DFT results

At the r²SCAN level, thortveitite-type cadmium pyrovanadate (-3.6% biaxial strain parallel to (001), zero out-of-plane strain) shows a mean electron effective mass of 1.62 electron masses.
According to r²SCAN, TlI in F-43m has a mean electron effective mass of 0.66 electron masses.
According to PBE, LiNbO3-type magnesium metasilicate ((0001) plane strained biaxially by +2.4%) has a mean electron effective mass of 0.40 electron masses.
According to PBE+D3, K2SeBr6 in Fm-3m (-1% uniaxial strain along [111]) (remark: doubtful) has a mean electron effective mass of 0.35 electron masses.